Computed values

CsTaB2O6 (P-1) by DFT (r2SCAN) → density 4.99 g/cm³, cohesive energy 6.55 eV/atom
SrPd2Cd2 (I4/mmm) by r²SCAN+rVV10 → volume 23 Å³/atom